MnFe₂IrB₂ (I4₁md, no. 109) by DFT (r2SCAN) → volume 10.1 Å³ per atom
BeMo₂CN₂ (R3m, no. 160) by DFT (r2SCAN) → volume 9.3 Å³ per atom
Fe₅Ga₃ (I4/mmm, no. 139) by DFT (r2SCAN) → volume 12.7 Å³ per atom
Si₃B₂₂C₄ (Cm, no. 8) by DFT (r2SCAN) → volume 8.2 Å³ per atom
LaTiSbS6 (P6322) by r2SCAN+rVV10 → volume 26.7 Å³ per atom
BiNi2AlO6 (Pna21) by r2SCAN+U+rVV10 → volume 11.0 Å³ per atom
LaTi₄Pd₂ (P4₂/mnm, no. 136) by DFT (r2SCAN) → volume 19.9 Å³ per atom
Ta3AgSi (P4/nmm) by DFT (r2SCAN) → volume 16.8 Å³ per atom
AlPO2S2 (P42/m) by r2SCAN+rVV10 → volume 19.3 Å³ per atom
MnFe3C (Pm-3m) by DFT (r2SCAN) → volume 11.4 Å³ per atom
Zn₂SbAs (P2₁2₁2₁, no. 19) by r2SCAN+rVV10 → volume 21.6 Å³ per atom
Cs₂KAgO(NO₃)F (P3, no. 143), nonmagnetic calculation by DFT (r2SCAN) → volume 20.6 Å³ per atom
CuAlSnGeAs₄ (I4̄, no. 82) by DFT (r2SCAN) → volume 23.5 Å³ per atom
LiScZr₅S₈ (P3₁, no. 144) by DFT (r2SCAN) → volume 18.6 Å³ per atom
V₄Rh (Cmcm, no. 63), nonmagnetic calculation by DFT (r2SCAN) → volume 13.2 Å³ per atom
Mg₂Al₄ZrSiN₈ (P1, no. 1) by DFT (r2SCAN) → volume 11.3 Å³ per atom